First-principles data

Ca<sub>2</sub>PdZn<sub>2</sub> intermetallic (Immm), (011) face, outermost layer Ca, subsurface Zn by r²SCAN => surface relaxation Δz of the outer Ca atoms (relative to the slab center, outward positive) 0.04 Å
(201)-oriented C<sub>6</sub>H<sub>8</sub>CdI<sub>2</sub>N<sub>4</sub> surface (C2/c), outermost layer H, subsurface H (out of NH), C, C, half a layer of I, C, N (out of NH), H and N, from the bulk band edges by HSE06 => E<sub>vac</sub> − E<sub>VBM</sub> 5.93 eV
ZnAl<sub>2</sub>S<sub>4</sub> (zinc aluminum sulfide) (Fd-3m), (100) face, outermost layer half a layer of Zn, subsurface 2 S, from the bulk band edges by HSE06 => E<sub>vac</sub> − E<sub>VBM</sub> 6.95 eV
(100)-oriented zircon-type scandium orthovanadate surface, outermost layer O, subsurface ScVO<sub>2</sub> by r²SCAN => calculated surface bandgap E<sub>g</sub> 2.66 eV
calcium aluminum phosphide Ca<sub>3</sub>Al<sub>2</sub>P<sub>4</sub> (C2/c), (110) face, outermost layer Ca, subsurface P by r²SCAN => specific surface energy 0.94 J m⁻²
TlFe2S2 (Cmcm), (150) surface, ending in S over TlFe2, from the bulk band edges by r²SCAN => electron affinity (EA) 3.86 eV
(110)-oriented PtSbSe surface (P2<sub>1</sub>3), outermost layer Se, subsurface Pt<sub>2</sub>SbSe by r²SCAN => specific surface energy 0.67 J m⁻²
CuB4O7(100) surface (Cmcm), terminated by O over B, from the bulk band edges by r²SCAN => electron affinity (EA) 7.61 eV